hexagonal lanthana (space group P-3m1), complex formed by Si incorporated on the La sublattice and Ge incorporated on the La sublattice (Si_La–Ge_La), charge -1, spin 1/2, about C1 symmetry, nucleus: La with 7 O at 2.36 to 2.80 Å, 3.41 Å from the atom with the most spin by r²SCAN on HSE06 geometries (remark: this charge is never the stable one; the isotropic part lacks core polarization) → ¹³⁹La isotropic hyperfine coupling constant -8.21 MHz, lanthanum-139 axial hyperfine parameter b (with A∥ = a + 2b) 3.23 MHz